Simulation summary

Q: What does r2SCAN+rVV10 give for AuSn4(010) [Ccce] grown on BiO2(11-1) [C2/c]?
A: The shortest distance across is 1.96 Å and the interface dipole is -0.687 eV.

Task: estimate the r2SCAN+rVV10 result for ZrSiS(001) [P4/nmm] grown on GeS(001) [Pnma].
Answer: shortest distance across 2.96 Å and interface dipole 0.633 eV

Q: What does r2SCAN+rVV10 give for P4/mmm TiAl(110) on I4/mmm Sr3Ti2O7(001)?
A: The shortest distance across is 1.90 Å and the interface dipole is 2.86 eV.

Task: estimate the r2SCAN+rVV10 result for TaC(100) [Fm-3m] grown on HfSe2(0001) [P-3m1].
Answer: shortest distance across 2.84 Å and interface dipole -1.33 eV

Q: What does r2SCAN+rVV10 give for YMg(100) [Pm-3m] grown on MgIn2S4(100) [Fd-3m]?
A: The shortest distance across is 2.51 Å and the interface dipole is -1.79 eV.

Q: What does r2SCAN+rVV10 give for Fm-3m Au(111) on I4/m XeIF7(112)?
A: The shortest distance across is 2.57 Å and the interface dipole is -0.227 eV.

Q: What does r2SCAN+rVV10 give for Fd-3m C(111) on F-43m InP(111)B, fit 3?
A: The shortest distance across is 1.87 Å.

Q: What does r2SCAN+rVV10 give for Ir(110) [Fm-3m] grown on Sr2TiO4(001) [I4/mmm], lattice match 2?
A: The shortest distance across is 2.13 Å and the interface dipole is 3.48 eV.